Simulation summary

Crystal  Symmetry  Method  Average plasma frequency [eV]
Ta₂Co  I4/mcm, #140  r2SCAN, from the Fermi surface  3.60
Zr4CoAg  P4/mmm  r2SCAN, from the Fermi surface  3.18
Mo₃Te₄  R3̄, #148  r2SCAN+rVV10, from the Fermi surface  1.16
Ba₄GaSn₃  Pmm2, #25  r2SCAN+rVV10, from the Fermi surface  1.77
Sr₂Au₃Sb  Fmmm, #69  r2SCAN, from the Fermi surface  3.19
InSn₂Te₃  P3̄m1, #164  r2SCAN, from the Fermi surface  3.79
Sc₂Co₃Si  P6₃/mmc, #194  r2SCAN, from the Fermi surface  2.14
NaLi2Ag2  P4/mmm  r2SCAN, from the Fermi surface  5.81